With DFT-r2SCAN, we obtain for hexagonal Li10Ba2Cu19 (P-6m2, No. 187) a modulus of rigidity of 21 GPa and a tensile modulus of 54 GPa.
Calculations on tetragonal Mg3HgBe4F16 (P-4, No. 81) with DFT-r2SCAN yield a modulus of rigidity of 29 GPa and a tensile modulus of 78 GPa.
With DFT-HSE06, we obtain for BaSnSi5N8 (Cm) a calculated minimum vertical gap between the valence and conduction bands of 4.81 eV, a calculated Eg (with SOC) of 4.60 eV, a calculated density of 4.34 g/cc and a decomposition energy ΔEd (compound minus competing phases) of 77 meV/atom.
With a search for surface states (r2SCAN), we obtain for wurtzite aluminum arsenide (remark: may differ on a face or cut of like energy) a calculated total in-gap energy width of surface states of 0.30 eV, a calculated extent of occupied surface states into the band gap of 0.00 eV and a calculated extension of empty surface states into the gap from the conduction band edge of 0.30 eV.
With DFT-r2SCAN, we obtain for tetragonal NaMn4Ge2 (P4/nmm, No. 129) a largest atomic magnetic moment of 3.63 Bohr magnetons, a saturation magnetic polarisation Js of 0.00 T, a spin polarization ratio at the Fermi energy (absolute value) of 3 % and a lowest energy among non-FM spin configurations, referenced to FM of -140 meV per magnetic atom.
Calculations on rhombohedral Sr6Ca2As2Te5 (R-3m, No. 166) with DFT-HSE06 yield a calculated energy band gap of 2.3 eV.
Calculations on cubic Sb4SiS8 (F-43m, No. 216) with DFT-r2SCAN yield a K0 of 40 GPa.
With r2SCAN+U, we obtain for cubic La3Bi5O12 (I-43m, No. 217) a net magnetic moment μ of 0.0 μB per atom.